We ran PBE on As$_2$FeK (P2$_1$/m, #11) and found that its maximum local magnetic moment is 1.99 Bohr magnetons, its magnetisation μ$_{0M}$ is 0.00 T, its magnitude of the spin polarisation P at the Fermi energy is 0.0 % and its energy by which FM order is favored over the best competing order is -65 meV per magnetic atom.